[optB88-vdW//rev-vdW-DF2] Co(CH3CH(CH3)NCHCNCH(CH3)CH3)(iPr-dad) adsorbed on Si-terminated CoSi2(111), iPr-dad: 1,4-diisopropyl-1,4-diazabutadiene (remark: the same calculation in rev-vdW-DF2 missed its lab check; close to its periodic image, so may depend on the cell's size): formation energy ΔEf with respect to solid cobalt and gaseous CH₄, NH₃ and H₂ = 11.91 eV
[DFT (r2SCAN)] NiAl (nickel monoaluminide) [Pm3̄m], Ti_Al–C_Ni pair with C off-center, CsCl type structure, 108-site supercell, 1.96 Å apart, on lattice sites 2.48 Å apart, sharing 3 host neighbours, C beside 1 Ni and 3 Al: d_min(C-Ni) = 1.94 Å, displacement of C from the ideal lattice site = 1.18 Å
[TASK] oxygen vacancy near the a-Al₂O₃/a-InGaZn₄O₇ interface, 1.0 Å into the amorphous InGaZn4O7 from interface 1, at a site bonded to 1 Al + 2 Ga + 1 Zn (remark: one site in one model; one charge is only metastable; the glass itself may hold the carrier; not converged with the cell's size; a lower structure may be missing; the same calculation in HSE06 missed its lab check): (+2/+1) charge transition level above the VBM of amorphous InGaZn₄O₇ = 2.41 eV
[ωB97M(2)//PBE0-D3(BJ)] gaseous [Mo(NMe2)5]2 (remark: a ground state's spin is unsure): E(BS singlet) − E(triplet) = 0.0 kJ mol⁻¹
[HSE06+rVV10 on r2SCAN+rVV10 geometries] one Au atom on defect-free freestanding single-layer GaSe, where it lands, in a periodic sheet of 64 atoms: highest occupied eigenvalue aligned to the electrostatic vacuum potential on the atom's side = -5.07 eV, lowest unoccupied molecular orbital (LUMO) energy with respect to the vacuum on the atom's side of the sheet = -4.22 eV
[r2SCAN-D4//ωB97X-D3(BJ)] gaseous BN, name: boron mononitride: adiabatic ionization energy (AIE) = 11.27 eV
[LAK on r2SCAN geometries] amorphous Ga2O3, O atom (bonded to 3 Ga; 3.22 Å from the defect) at interstitial H (charge +1; as a hydroxyl; nearest metals Ga at 2.3 Å, Ga at 2.4 Å, Ga at 2.5 Å, Ga at 2.7 Å and Ga at 3.1 Å) (remark: such values missed their lab check; a learned potential made the glass): nuclear quadrupole coupling constant C_Q of ¹⁷O = 6.74 MHz
[CCSD(T)//ωB97X-D3(BJ)] the gas-phase dissociative electron attachment e⁻ + AlH(NMe2)2 → Al(NMe2)2 + H⁻ (remark: not checked against measurements): reaction threshold energy from thermochemistry at 0 K = 2.99 eV
[binary-encounter-Bethe (BEB) theory on Hartree-Fock orbitals with an ωB97M-V threshold] gaseous SiS, name: silicon monosulfide (remark: not checked against measurements): total electron impact ionisation cross-section at 100 eV = 6.72 Å², total electron impact ionisation cross-section at 200 eV = 4.84 Å², total electron impact ionisation cross-section at 500 eV = 2.64 Å², total electron impact ionisation cross-section at 1000 eV = 1.55 Å²
[ωB97X-D3(BJ)] gaseous Ta(NEt2), name: (diethylamido)tantalum: d(Ta–N) = 1.930 Å
[DFT (r2SCAN)] hafnon (hafnium silicate), Si antisite on the Hf site, charge -2 (remark: such values missed their lab check): initial-state O 1s core-level shift (CLS, binding-energy scale) from pristine bulk for one atom in the shell 2.6 Å from the defect center, higher in value of the shell's 2 site classes = -1.36 eV, ΔEB(O 1s) w.r.t. perfect bulk (initial-state approx., 1 atom, 2.8 Å from defect center) = -1.47 eV, ΔEB(O 1s) w.r.t. perfect bulk (initial-state approx., 1 atom, 3.7 Å from defect center) = -0.40 eV
[harmonic transition-state theory on RPBE//rev-vdW-DF2] HCl* dissociation to Cl* and H* on the Ir(111) surface: log10 of the site-normalized backward rate constant in s⁻¹ at unit coverages, 300 °C = 4.8, log10 of the reaction probability per incident gas molecule at 300 °C = -4.4